Simulation summary

When Ni2ZrSi [Cmcm] is calculated with DFT (r2SCAN), the reflectance at 450 nm is 51 %, the reflectance at 550 nm is 54 %, the reflectance at 633 nm is 56 % and the reflectance at 650 nm is 56 %. When the Y-Ru-Sn compound Y$_2$Ru$_2$Sn [C2/c, no. 15] is calculated with DFT (r2SCAN), the reflectance at 450 nm is 54 %, the reflectance at 550 nm is 54 %, the reflectance at 633 nm is 57 % and the reflectance at 650 nm is 57 %. We ran DFT (r2SCAN) on the Y-Ga-Al compound Y$_2$Ga$_8$Al [P4/mmm, no. 123] and found that its reflectance at 450 nm is 71 %, its reflectance at 550 nm is 74 %, its reflectance at 633 nm is 74 % and its reflectance at 650 nm is 73 %. When Y2Si3 [Imm2] is calculated with DFT (r2SCAN), the reflectance at 450 nm is 46 %, the reflectance at 550 nm is 48 %, the reflectance at 633 nm is 50 % and the reflectance at 650 nm is 50 %. When Sc3MnRh4 [P4/mmm] is calculated with DFT (r2SCAN), the reflectance at 450 nm is 37 %, the reflectance at 550 nm is 44 %, the reflectance at 633 nm is 56 % and the reflectance at 650 nm is 58 %. When the Mg-Zn-Ga compound MgZn$_2$Ga$_2$ [I4/mmm, no. 139] is calculated with DFT (r2SCAN), the reflectance at 450 nm is 77 %, the reflectance at 550 nm is 73 %, the reflectance at 633 nm is 69 % and the reflectance at 650 nm is 69 %. We ran DFT (r2SCAN) on the Sc-Ru-Zn compound Sc$_8$Ru$_2$Zn [Imm2, no. 44] and found that its reflectance at 450 nm is 50 %, its reflectance at 550 nm is 52 %, its reflectance at 633 nm is 53 % and its reflectance at 650 nm is 53 %. When GeNiTe [P2$_1$/c, no. 14] is calculated with DFT (r2SCAN), the reflectance at 450 nm is 59 %, the reflectance at 550 nm is 60 %, the reflectance at 633 nm is 57 % and the reflectance at 650 nm is 57 %. We ran DFT (r2SCAN) on the Sc-Cu-In compound ScCuIn [P$\bar{6}$2m, no. 189] and found that its reflectance at 450 nm is 46 %, its reflectance at 550 nm is 54 %, its reflectance at 633 nm is 55 % and its reflectance at 650 nm is 55 %. We ran DFT (r2SCAN) on the Ni-Ir-Ga compound Ni$_5$Ir$_2$Ga [Fmmm, no. 69] and found that its reflectance at 450 nm is 62 %, its reflectance at 550 nm is 66 %, its reflectance at 633 nm is 67 % and its reflectance at 650 nm is 67 %. We ran DFT (r2SCAN) on the Ba-Ni-Zn compound BaNiZn [Pnma, no. 62] and found that its reflectance at 450 nm is 47 %, its reflectance at 550 nm is 50 %, its reflectance at 633 nm is 54 % and its reflectance at 650 nm is 54 %. When the Sr-Rh-Sn-Bi compound Sr$_2$Rh$_4$Sn$_3$Bi [P$\bar{4}$m2, no. 115] is calculated with DFT (r2SCAN), the reflectance at 450 nm is 44 %, the reflectance at 550 nm is 51 %, the reflectance at 633 nm is 57 % and the reflectance at 650 nm is 59 %.